α-cristobalite SiO2(101) with 4.9 single silanols per nm², reaction O-Ta(NMe2)4* + H → O-Ta(NMe2)3* + HNMe2 (ligand's removal by a hydrogen atom; following O-H* + Ta(NMe2)5 → O-Ta(NMe2)4* + HNMe2; the grafted Ta is bonded to one O of the surface), 1.63 nm² cell
functional: RPBE//r²SCAN+rVV10
remark: not checked against measurements; an electron probably moves on adsorption; the surface has already gained unpaired spins
activation barrier (from the adsorbed state): 0.36 eV